Computed values

r2SCAN meta-GGA run on Y4Au3In [P4/mmm] finished: colour parameter L* = 71, a* = 1, b* = 2, C* value in CIELAB color space = 3
r2SCAN meta-GGA run on Pd8Bi [I4/mmm, #139] finished: colour parameter L* = 84, a* = 0.00, b* = 4, C* value in CIELAB color space = 4